Ag3C3N3Te2S [Cm]
functional: r2SCAN
heat of formation: 0.31 eV atom⁻¹